First-principles data

At the PBEsol level, Cd2SnSiAs4 (space group Aem2) shows a ΔHf of -0.07 eV atom⁻¹.

At the r2SCAN+rVV10 level, KCuMnCl6 (space group P312) shows a net magnetic moment μ of 0.56 Bohr magnetons per atom.

According to G0W0+BSE, Sc2VAsO8 (space group Amm2) (+1.5% isotropic strain within the (001) plane) has a binding energy Eb of the lowest-energy direct exciton of 1.237 eV, a first bright exciton energy EX of 4.487 eV, a R at 589 nm of 11.06 % and an optical constant n at 589 nm of 1.997.

At the PBEsol level, CdGd3O (space group R-3m) (-3% [0001] uniaxial strain, lateral dimensions fixed) shows a mean distance to the closest neighbouring atom of 2.553 Å, a shortest Cd–X distance (X in the first shell) of 3.314 Å and a maximum first-shell Cd–neighbour separation r_max of 3.368 Å.

At the r²SCAN level, Y5P4Sb (space group R-3m) shows a N(E) within ~0.2 eV of EF of 0.136 states/eV per atom.

According to r2SCAN+D3(BJ), SnGe2SSe5 (space group Cm) (+2.4% (001) biaxial strain, out-of-plane dimension fixed) has an elastic strain energy of 13.03 meV atom⁻¹ and an average in-plane normal stress (+ tensile, − compressive) of 3.574 GPa.

At the rVV10 level, C2H6N4O2 (space group P21/c) (remark: doubtful) shows a me* of 1.82 mₑ.

According to r²SCAN, VNb2WSi4 (space group Pmmm) (pressurized to 12 GPa) has a lattice parameter along the a axis of 3.333 Å, a cell length b of 4.400 Å, a unit-cell edge length c of 7.517 Å, a mass density of 8.027 g/cm³, a mean distance to the closest neighbouring atom of 2.485 Å and a ⟨dNN⟩ (W site, 12-fold coordination) of 2.689 Å.

At the HSE06 level, Fe6Al2PN (space group C2/m) (remark: doubtful) shows a ΔHf of 0.00 eV atom⁻¹.

At the PBEsol level, NiAgSn2 (space group P21/m) shows a V/N of 18.6 Å^3/atom.

According to SCAN+rVV10, CsNa2AsSe4 (space group I-42m) has a ΔHf of -0.87 eV atom⁻¹.

According to rVV10, C10H14O4Pt (space group P-1) (+0.5% isotropic strain within the (001) plane) has an elastic strain energy of 0.036 meV atom⁻¹ and an average in-plane normal stress (+ tensile, − compressive) of 0.118 GPa.